At the PET-MAD, on structures that it relaxed and DFT didn't level, the (112) surface of MgMoB4 (Immm) (remark: on (112), next to B, Mg and Mo) shows an energy of N2's fragments side by side by a learned potential, which relaxed the structures of -1.45 eV.